First-principles data

aqueous [RuI(H2O)5]²⁺ (octahedral, doublet) was studied in B3LYP-D4/C-PCM with 12 explicit outer waters, where its average bond distance r(Ru–I) equals 2.695 angstrom, its ⟨r(Ru–OH2)⟩ equals 2.074 angstrom, its number of H-bonds donated by the solute to the outer waters equals 10 and its H-bond count with outer waters (solute as acceptor) equals 1.